First-principles data

formula, case, theory, remark, site-to-site standard deviation of the initial-state zinc 1s core-level shift [eV], "min. Zn 1s ΔEB (initial state, vs. mean) [eV]", "maximum ΔEB(Zn 1s) (initial-state, relative to the atoms' mean) [eV]"
non-crystalline Ga-Zn oxide of metal composition Ga:Zn = 5:1, "12 Zn atoms, quenched structure 4, no defects", DFT-r2SCAN, not checked against measurements; a learned potential made the glass, 0.28, -0.43, 0.47